First-principles data

gas-phase reaction HfCl4 → HfCl3 + Cl by r2SCAN-D4//PBE0-D3(BJ) (remark: not checked against measurements) -> bond dissociation enthalpy at 298 K 505.4 kJ/mol
gas-phase reaction ScCp2Et → ScCp2 + Et by CCSD(T)//PBE0-D3(BJ) (remark: not checked against measurements) -> bond dissociation enthalpy at 298 K 261.0 kJ/mol
the gas-phase reaction CuCl(CO) → CuCl + CO by ωB97M-V//PBE0-D3(BJ) (remark: this method missed its lab check; unsure, as CCSD(T) disagrees) -> bond dissociation enthalpy at 298 K 153.2 kJ/mol, Gibbs energy of reaction at 298 K and 1 bar 110 kJ/mol, Gibbs energy of reaction at 500 K and 1 bar 80 kJ/mol, Gibbs energy of reaction at 700 K and 1 bar 50 kJ/mol
the gas-phase reaction BMe2(NMe2) → BMe(NMe2) + Me by CCSD(T)//PBE0-D3(BJ) (remark: not checked against measurements) -> bond dissociation enthalpy at 298 K 421.8 kJ/mol